At the LAK on r2SCAN geometries level, an O atom (of a hydroxyl; neighbours Zn at 2.04 Å (which has 3 O), Ga at 2.06 Å (5 O), Ga at 2.20 Å (5 O); H at 0.977 Å; 0.98 Å from the defect) at interstitial H (charge -1; as a hydroxyl; nearest metals Ga at 2.2 Å, Zn at 2.4 Å, Ga at 2.4 Å, In at 2.9 Å and Ga at 3.0 Å) in glassy InGaZnO4 (remark: such values missed their lab check; a learned potential made the glass; metals trap two of the electrons, and in HSE06 such forms are almost never as stable as charge +1; includes a lasting rearrangement of the glass) shows an electric quadrupole coupling constant C_Q of the O-17 nucleus of -5.12 MHz and a ηQ of 0.47.